First-principles data

At the r2SCAN meta-GGA level, Li₃Ba₃CaLuHfO₉ (C222₁) shows a bulk modulus K of 98 GPa.
According to r2SCAN meta-GGA, K₂ZnZrSe₃S (Cm) has a bulk modulus K of 39 GPa.
At the r2SCAN meta-GGA level, NaSr₄SiS₄ (I-4) shows a bulk modulus K of 43 GPa.
According to r2SCAN meta-GGA, ordered In₀.₅Al₀.₅N (Pna2₁) has a bulk modulus K of 174 GPa.
At the DFT (PBEsol) level, Ac₃MgIr (Cmcm) shows a bulk modulus K of 32 GPa.
According to r2SCAN meta-GGA, Sm9Si2As8 (R-3m) has a bulk modulus K of 80 GPa.
According to r2SCAN+rVV10, LiGdZn2N16H32Cl8 (P2/m) has a bulk modulus K of 29 GPa.
According to r2SCAN meta-GGA, Ag₅AlS₄ (I-4) has a bulk modulus K of 59 GPa.
According to r2SCAN+rVV10, Zn₂NiRe₂TeO₁₄ (P-31c) has a bulk modulus K of 63 GPa.
According to r2SCAN meta-GGA, FeCoSn₂ (P2/m) has a bulk modulus K of 107 GPa.
At the r2SCAN meta-GGA level, HfNb3Mn4Fe2Si2 (Cm) shows a bulk modulus K of 174 GPa.
At the r2SCAN meta-GGA level, SrBe₂As₂ (I4/mmm) shows a bulk modulus K of 66 GPa.
According to r2SCAN meta-GGA, BaCu₂O₂ (I4₁/amd) has a bulk modulus K of 76 GPa.
At the r2SCAN meta-GGA level, Hf₂SnO₅ (P-1) shows a bulk modulus K of 90 GPa.
At the r2SCAN meta-GGA level, Rb₂HfO₂(O₂) (C2/c) shows a bulk modulus K of 45 GPa.
According to r2SCAN+rVV10, Al₃SbBr₆ (P6₃) has a bulk modulus K of 10 GPa.